Computed values

We ran r2SCAN+rVV10 on a shorted capacitor of wurtzite Al0.67Sc0.33N (0001) between Mo(110) electrodes (8 cation planes thick, ordered alloy with zigzag chains of the rarer cation, bcc Mo strained to fit the film, single domain, with Mg in place of all the outermost cations at its top interface, polarized toward the top interface) (remark: the same calculation in HSE06 missed its lab check; an interface reacted) and found that its conduction-band offset from the electrode Fermi level (P away from the interface) is 0.81 eV, its Φ_n (P pointing toward the interface) is 1.01 eV, its E_F − E_V at the interface that the polarisation points away from is 2.37 eV and its hole injection barrier at the electrode to which the polarization points is 2.18 eV.